First-principles data

atomic N on F-precovered Ru(0001) (7.9 F/nm²) (in-plane cell area 1.02 nm²) was studied in rev-vdW-DF2, where its closest N(ads)–Ru(surf) contact equals 1.91 Å.